{"compound": "MnFeCo2", "space_group": "P2/m, no. 10", "method": "r2SCAN", "D(E) averaged from about 0.2 eV below to about 0.2 eV above EF [states/eV per atom]": 0.475, "mean Fermi velocity ⟨vF⟩ [10⁵ m/s]": 4.499, "spin polarization near EF [%]": -40.07, "maximum site-projected spin moment [μB]": 3.349}